monoclinic ordered SnSe0.5Te0.5 [Cm], -1% uniaxial strain along [100] by MS0 → mean electron effective mass 0.16 electron masses
triclinic C12H16Cl4N2O6Pt [P-1], at 2 GPa by EV93 → mean electron effective mass 1.98 electron masses
Y3GaO6 [Cmc21], +2.4% uniaxial strain along [100], other dimensions held by r²SCAN → mean electron effective mass 0.48 electron masses
orthorhombic antimony sulfide, +1.5% uniaxial strain along [001] by rev-vdW-DF2 → mean electron effective mass 0.44 electron masses
triclinic C10H14O4Pt [P-1], at 6 GPa by mBJ (remark: doubtful) → mean electron effective mass 3.03 electron masses
tetragonal BrI3Na2Sn [I4mm], at 6 GPa by N12 (remark: doubtful: the k-mesh, or the interpolation on it, may be too coarse) → mean electron effective mass 0.17 electron masses
double perovskite La2LiO6Ta by GGA-PBEsol → mean electron effective mass 2.16 electron masses
R-niobium(V) oxide [C2/m], +1.5% biaxial strain in the (100) plane by HSE06 → mean electron effective mass 0.74 electron masses [lab value: unstrained Nb2O5 (phase not stated): electron mass = 3 m_e (density-of-states)]
orthorhombic Al3AsN2 [Cmc2_1], +2.25% biaxial strain in the (001) plane by TM → mean electron effective mass 0.33 electron masses
BaSc2S4O12 [P-1], on the lattice of BaSc2Se4O12 by GGA-PBEsol → mean electron effective mass 1.39 electron masses
rhombohedral Br2CaPbSe2Tl2 [R3m], +3.6% shear strain between [0001] and [11-20] by rev-vdW-DF2 (remark: doubtful) → mean electron effective mass 0.52 electron masses
triclinic ordered RbTe0.5Se0.5S2 [P1] by r2SCAN+D3(BJ)-ATM → mean electron effective mass 0.84 electron masses
trigonal ZnS (zinc sulphide) [P3m1], -1.6% biaxial strain in the (11-20) plane by GGA-PBEsol → mean electron effective mass 0.17 electron masses [lab value: unstrained ZnS (phase not stated): electron mass = 0.28 m_e (300 K)]
monoclinic ordered W0.75Mo0.25SeTe [Cm], -1% uniaxial strain along [100] by r2SCAN+D3(BJ) (remark: doubtful) → mean electron effective mass 0.51 electron masses
scheelite-type calcium molybdate [I4_1/a], +2.25% shear strain between [110] and [001] by HSE06 → mean electron effective mass 2.36 electron masses
monoclinic C12H32N2S9 [C2] by rVV10 (remark: doubtful) → mean electron effective mass 4.30 electron masses